Simulation summary

r2SCAN+rVV10 with HSE06 band edges gives a HfB$_2$(10$\bar{1}$1) contact to In$_5$Cl$_9$(10$\bar{1}$1) (remark: this method failed a lab check: a barrier's change between two metals on one substrate) an n-type Schottky barrier height of 1.17 eV and a p-type Schottky barrier height of 2.51 eV.
a dielectric-dependent hybrid + SOC predicts that K0.5Ag0.5Ta0.5Nb0.5O3/LaGaO3 on K0.5Ag0.5Ta0.5Nb0.5O3(001) has a ΔE$_v$ (first layer relative to the second layer) of 0.335 eV, a calculated band gap E$_g$ of the first layer of 3.114 eV and a calculated band gap E$_g$ of the second layer of 5.561 eV.
r2SCAN+rVV10 with HSE06 band edges predicts that Pm-3m ThRh3(100) on P-3m1 Nd2O2Se(01-11) (remark: this method failed a lab check: a barrier's change between two metals on one substrate; 4f levels left out) has an n-type Schottky barrier height of 1.13 eV and a p-type Schottky barrier height of 1.85 eV.
r2SCAN+rVV10 gives the PdGe(101)/MgGeP$_2$(110) interface a shortest film–substrate distance of 2.34 Å and an interface dipole barrier of -0.21 eV.
r2SCAN with HSE06 band edges predicts that the Si(111)/Gd$_3$Si$_5$ interface (remark: this method failed its lab check; 4f levels left out) has an n-type Schottky barrier height of 0.24 eV and a p-type Schottky barrier height of 0.88 eV.
hybrid DFT (HSE06) gives H as an interstitial at the interface of Au(001) on InP(001) (1.43×10¹⁴ per cm²) (remark: an idealized interface; the same calculation in r2SCAN failed its lab check on Si and Ge) a barrier height for electrons (Φ$_B$,n) of 0.40 eV and a φ$_B$,p of 0.95 eV.
r2SCAN+rVV10 with HSE06 band edges predicts that CoAl(110)/rock salt-structured LiCl(001) has an n-type Schottky barrier height of 4.18 eV.
dielectric-dependent PBE0 predicts that amorphous Hf1O1.22N0.52 on SiGe (remark: a learned potential made the glass; this method failed its lab check) has a calculated insulator bandgap E$_g$ of 4.308 eV.